Calculated properties

monoclinic Al8Cu9Rh (P2/c), neutral vacancy on the copper sublattice, under copper-rich conditions / r2SCAN meta-GGA / formation energy: 0.44 eV
h-magnesium monoxide (P63/mmc) / HSE06 hybrid DFT / complexity factor of the electrons in HSE06: 1 / electron mass in HSE06, in the lightest direction: 0.36 mₑ / electron mass in HSE06, in the heaviest direction: 0.42 mₑ / assured complexity factor of the electrons in HSE06: 1 / assured density-of-states mass of the electrons in HSE06: 0.38 mₑ